Calculated properties

We ran LAK on r²SCAN geometries on an O atom (bonded to 2 In and 1 Ga; 3.33 Å from the defect) at interstitial H (charge -1; as a hydroxyl; nearest metals Zn at 2.3 Å, In at 2.6 Å, Ga at 2.7 Å, In at 2.8 Å and Ga at 2.8 Å) in amorphous In-Ga-Zn-O (In:Ga:Zn = 1:1:4) (remark: such values missed their lab check; a learned potential made the glass; it may ionize in a larger cell; metals trap two of the electrons, and in HSE06 such forms are almost never as stable as charge +1) and found that its ¹⁷O quadrupole coupling C_Q (eQV_zz/h) is 2.85 MHz.
We ran ωB97M-V/SMD//B3LYP-D4 on the aqueous oxidation of the Si-As bond of Si(OH)3-AsH2 (a cluster model of arsenic-doped silicon) by peracetic acid (3 further explicit waters, etchant at 1 mol/L, multistep oxidation) (remark: this method missed its lab check; the change with temperature is unreliable; B3LYP-D4 and ωB97M-V disagree, so the saddle may be misplaced) and found that its ΔG‡(80 °C, largest rise from reactants or any earlier minimum) is 98.9 kJ mol⁻¹ and its log10 of the pseudo-first-order Eyring rate constant per bond in s⁻¹ at 80 °C and 1 mol/L etchant is -1.8.
When the etch step (*Si)2(*SiH)Si(NH2) + HF(g) + H2O(g) → (*Si)(*SiH)SiF(NH2) + *SiH + H2O(g) (HF breaking the Si-Si back bond, with H2O as the proton's relay) on (100) face of silicon in the 2×1 reconstruction, with each dimer passivated by one NH2 and one H and NH2 confined to one side of the row (1.18 nm² cell) is calculated with r²SCAN+rVV10, the new Si-F bond length in the product is 1.62 Å and the new Si-H bond length in the product is 1.49 Å.
When the reaction Si(nBu)(OH)3 → Si(nBu)(OH)2* + OH* (Si(nBu)(OH)3 = butyltrihydroxysilane) on amorphous HfO2 with 6.7 OH per nm² (1.19 nm² cell, gas at 10 Pa) is calculated with transition-state theory on r²SCAN+rVV10 (remark: this method missed its lab check on sticking probabilities; one patch of a glass that a learned potential made; other bonds change too; with estimated vibrations), the log₁₀ of the Arrhenius prefactor for the surface reaction starting from the adsorbed state, in s⁻¹, at 250 °C is 12.9 and the log10(k/s⁻¹) from the adsorbed state at 250 °C is 5.6.